| Crystal | System | Functional | Remark | ¹⁷O C_Q [MHz] | Electric-field-gradient (EFG) asymmetry η |
|---|---|---|---|---|---|
| amorphous InGaZnO4 (a-InGaZnO4) | O atom (of a hydroxyl; neighbours Ga at 1.89 Å (which has 4 O), In at 2.25 Å (6 O); H at 0.984 Å; 0.98 Å from the defect) at interstitial H (charge -1; as a hydroxyl; nearest metals Ga at 2.5 Å, In at 2.7 Å, In at 2.9 Å, In at 2.9 Å and Zn at 3.0 Å) | r2SCAN | such values missed their lab check; a learned potential made the glass; it may ionize in a larger cell; metals trap two of the electrons, and in HSE06 such forms are almost never as stable as charge +1; includes a lasting rearrangement of the glass | -6.05 | 0.74 |